Calculated properties

SrPdIn2Ga2 (space group Cmc2_1) by HSE06 hybrid DFT -> volume per atom 23 Å^3/atom